Calculated properties

With HSE06-D3(BJ), we obtain for the band of the Si-O stretch of OH bonded to Si (2 modes per cell) at the reacting site after the step O-HfBr3* + NH3 → O-HfBr2(NH2)* + HBr (earlier: HfBr4 binds at O-H and loses Br as HBr) on α-cristobalite SiO<sub>2</sub>(101) surface with 4.9 single silanol groups per nm² (computational cell 1.6 nm² in area) (remark: not checked against measurements; the product may have lower forms) an I<sub>IR</sub> per cell (E ⊥ surface) of 59 km/mol.